Compound  Space group  Functional  Result
Nd$_2$Mg$_3$Te$_5$  P3m1  r2SCAN+rVV10  volume per atom 33 Å³ per atom
KInS$_2$  P4$_1$2$_1$2  HSE06  calculated band gap E$_g$ 3.1 eV